First-principles data

When the gas-phase protolysis TaF5 + H2O2 → Ta(OOH)F4 + HF is calculated with ωB97X-D3(BJ), the ΔS of reaction at 1 bar and 298 K is -14.1 J/(mol K) and the zero-point energy difference (products minus reactants) is -4.2 kJ mol⁻¹. When the gas-phase abstraction AlH(CH3)2 + Cl → AlH(CH2)(CH3) + HCl is calculated with ωB97X-D3(BJ), the ΔS of reaction at 1 bar and 298 K is 18.5 J/(mol K) and the zero-point energy difference (products minus reactants) is -14.2 kJ mol⁻¹. We ran ωB97X-D3(BJ) on the gas-phase protolysis SiH3N(CH3)2 + HCOOH → SiH2(N(CH3)2)(OCHO) + H2 and found that its ΔS of reaction at 1 bar and 298 K is -51.9 J/(mol K) and its zero-point energy difference (products minus reactants) is -15.6 kJ mol⁻¹. When the gas-phase abstraction Ru(chd)(CO)3 + H → Ru(cyclo[CH2CHCHCHCHCH])(CO)3 + H2 (chd: 1,3-cyclohexadiene) is calculated with ωB97X-D3(BJ), the ΔS of reaction at 1 bar and 298 K is 37.7 J/(mol K) and the zero-point energy difference (products minus reactants) is -10.9 kJ mol⁻¹.